crystal; system; functional; remark; nuclear quadrupole coupling constant C_Q of ¹⁷O [MHz]
melt-quenched amorphous InGaZnO4 (quench rate 3 K/ps); "O atom (bonded to 1 In, 1 Ga and 2 Zn; to 1 In, 1 Ga and 1 Zn without the defect; 3.18 Å from the defect) at an O vacancy (charge 0; the missing O was bonded to 2 Ga and 1 Zn; nearest metals Zn at 1.4 Å, Ga at 1.6 Å, Ga at 2.6 Å, Ga at 3.2 Å and Zn at 3.5 Å)"; HSE06 on r²SCAN geometries; "such values missed their lab check; a learned potential made the glass; the sign means little, as η is near 1"; -2.87